Calculated properties

Rh(OAc)<sub>3</sub> → Rh(OAc)<sub>2</sub> + OAc (gas phase) by PBE0-D3(BJ)//ωB97X-D3(BJ) (remark: not checked against measurements) → bond dissociation energy at 0 K 2.85 eV
reaction GeH<sub>2</sub>(OH)(g) → GeH(OH)(g) + H(g) by B2GP-PLYP-D3(BJ)//ωB97X-D3(BJ) (remark: not checked against measurements) → bond dissociation energy at 0 K 1.75 eV